DFT results

* Ca<sub>3</sub>Mg<sub>2</sub>In<sub>2</sub>, (001)-oriented film, ≈10-Å-thick layer with the outermost Ca substituted by Li, indices in the ordered crystal's lattice basis: DFT (LDA) work function 3.2 eV
* Sr2LaRh [R3m], (11-20) surface, 10.4 Å film: DFT (r2SCAN) work function 2.5 eV